First-principles data

When restructured clean m-HfO₂(001) after substituting 2 Br for each of 0.9 O atoms per nm² (1.05 nm² surface cell) is calculated with r²SCAN+rVV10 (remark: from a provisional projection), the ICOHP_avg,before of retained Hf–O back bonds for surface Hf that ends up bonded to 1 added Br is -5.12 eV and the mean ICOHP per intact Hf–O back bond in the modified surface, surface Hf carrying 1 added Br is -5.29 eV. We ran r²SCAN+rVV10 on hydroxylated anatase TiO2(001), with 4.7 terminal OH per nm², after adsorbing 6.2 HCl per nm² (1.28 nm² cell) (remark: from a provisional projection) and found that its ICOHP_avg,before of retained Ti–O back bonds for surface Ti that ends up bonded to 1 added Cl is -4.70 eV and its mean ICOHP per intact Ti–O back bond in the modified surface, surface Ti carrying 1 added Cl is -4.57 eV. When fully dehydroxylated, siloxane-bridged α-quartz SiO₂(0001) following uptake of 0.7 HBr/nm² on the clean surface (1.44 nm² surface cell) is calculated with r²SCAN+rVV10 (remark: a rebuilt layer, which a real surface needn't reach; from a provisional projection), the ICOHP_avg,before of retained Si–O back bonds for surface Si that ends up bonded to 1 added Br is -9.12 eV and the mean ICOHP per intact Si–O back bond in the modified surface, surface Si carrying 1 added Br is -8.74 eV. We ran r²SCAN+rVV10 on HBr-modified α-Al₂O₃(0001) (0.7 molecules/nm² adsorbed on the bare surface) (1.37 nm² surface cell) (remark: from a provisional projection) and found that its ICOHP_avg,before of retained Al–O back bonds for surface Al that ends up bonded to 1 added Br is -6.94 eV and its mean ICOHP per intact Al–O back bond in the modified surface, surface Al carrying 1 added Br is -5.65 eV. When initially clean amorphous InGaZnO₄ after adsorption of 6.0 HBr/nm² (1.16 nm² surface cell) is calculated with r²SCAN+rVV10 (remark: a rebuilt layer, which a real surface needn't reach; from a provisional projection; one patch of a glass that a learned potential made), the ICOHP_avg,before of retained Zn–O back bonds for surface Zn that ends up bonded to 1 added Br is -1.99 eV and the mean ICOHP per intact Zn–O back bond in the modified surface, surface Zn carrying 1 added Br is -1.63 eV.